Calculated properties

| Crystal | Case | Method | Remark | log10(equilibrium coverage) of the molecularly adsorbed species at 250 °C, as a fraction of sites and with reactions neglected |
|---|---|---|---|---|
| clean TiN(100) | tricarbonyl(trimethylenemethane)ruthenium adsorbed on a full inhibitor layer of butanethiol (bound by BuSH → C4H9S* + ½ H2; 5.6 per nm²), less one molecule per cell,, lateral cell area 1.78 nm², under 10 Pa of gas | transition-state theory on optB88-vdW//r2SCAN+rVV10 | not checked against measurements; the reference layer relaxed to a lower form; with estimated vibrations | -8.7 |
| non-crystalline Si3N4 with 4.3 surface NH2 and 4.3 surface NH per square nanometer | Mo(CO)6 adsorbed on a full inhibitor layer of 1,2,4-triazole (bound by triazole + NH2* → C2H2N3* + NH3; 3.4 per nm²), less one molecule per cell,, lateral cell area 1.16 nm², under 10 Pa of gas | transition-state theory on rev-vdW-DF2//r2SCAN+rVV10 | not checked against measurements; one patch of a glass that a learned potential made; the slab has a lower form; with estimated vibrations | -7.5 |
| wurtzite CoO(0001) with 5.7 bridging OH per nm² (a model of cobalt's native oxide) | tetraisopropoxohafnium adsorbed, 1.40 nm² cell, gas at 10 Pa | transition-state theory on rev-vdW-DF2//r2SCAN+rVV10 | not checked against measurements; includes a rearrangement of the surface; this method nearly closes the oxide's gap | 0.0 |
| amorphous SiO2 with 4.1 OH per nm² | tetrakis(ethylmethylamido)hafnium adsorbed on a full inhibitor layer of acetic acid (bound by AcOH + OH* → C2H3O2* + H2O; 3.4 per nm²), 1.45 nm² cell, gas at 10 Pa | transition-state theory on rev-vdW-DF2//r2SCAN+rVV10 | not checked against measurements; one patch of a glass that a learned potential made; the slab has a lower form; with estimated vibrations | -13.6 |